Simulation summary

With PBEsol, we obtain for the (010) Co₅NiGa₆ surface (Cmmm) (18.1 Å thick film) a work function of 4.9 eV.

Calculations on the (101̄0) Mg₆Ir₂Ag surface (P3̄m1) (7.9 Å thick film) with optB86b-vdW yield a work function of 4.0 eV.

Calculations on a (0001) slab of NbCo₃ (approx. thickness 14 Å, Cu instead of the outermost Co) with r2SCAN (remark: doubtful) yield a work function of 5.0 eV.

Calculations on the (110) surface of Y4RuNi3 (P4/mmm) (4.7 Å film) with SOGGA yield a work function of 3.0 eV.

Calculations on the (100) Ti₂PtSi₂ surface (P4/mbm) (15.4 Å thick film) with r2SCAN yield a work function of 3.9 eV.

With MS-B86bl, we obtain for the (010) ordered Ta₀.₅Nb₀.₅Au surface (Cmm2) (4.2 Å thick film) a work function of 4.4 eV.

With r2SCAN, we obtain for the (110) Y₃PSb₂ surface (I4/mmm) (11.9 Å thick film) a work function of 4.1 eV.

Calculations on the (101̄0) La₃RhAl₃Sn₂ surface (P6̄2m) (12.9 Å thick film) with r2SCAN+SOC yield a work function of 3.0 eV.

With MGGAC, we obtain for the (100) Mo₃Al₈ surface (C2/m) (13.5 Å thick film) a work function of 4.1 eV.

Calculations on the (110) surface of Pd2AgGa (P4/mmm) (4.1 Å film) with HSE12s yield a work function of 4.2 eV.

With r2SCAN, we obtain for the (11-20) surface of Nb3MoAl2C2 (P3m1) (4.6 Å film) a work function of 3.6 eV.

With r2SCAN+D3(BJ)+SOC, we obtain for the (010) Sc₆IrAg₅ surface (Cmmm) (7.1 Å thick film) a work function of 3.7 eV.

Calculations on a (100) slab of VZnGa₂ (approx. thickness 9 Å, Nb instead of the outermost V) with PBEsol yield a work function of 4.4 eV.

Calculations on the (110) surface of MgNbPt2 (P4/mmm) (4.0 Å film) with MS-PBEl yield a work function of 4.2 eV.

Calculations on As replacing Te (site 2 of 6) in a sheet of Bi₅SbS₃Te₆ (sublattice concentration 1/12) with r2SCAN (remark: doubtful: the cells may differ in a second way, such as a distortion that only some of them made, so their differences needn't come from the stated change) yield a work function of 5.3 eV.

With r2SCAN, we obtain for the (101̄0) Mg₅Zn surface (R32) (6.2 Å thick film) a work function of 3.5 eV.